MgZnSeS in P3m1, #156 was studied in r2SCAN meta-GGA, where its wavenumber of the most intense infrared band equals 226 cm⁻¹, its band strength A of the most intense IR absorption equals 396 km/mol, its total infrared absorption intensity equals 1163 km/mol and its frequency of the highest polar LO mode equals 396 cm⁻¹.
The N 1s core level of Ta2N in P-31m (reference: TiN, in space group 225) was studied in r2SCAN meta-GGA, where its Fermi-referenced E<sub>B</sub> equals 398.33 eV, its core-level shift equals 1.16 eV, its initial-state core-level shift equals 0.96 eV and its core-hole screening contribution to the binding energy shift equals 0.21 eV.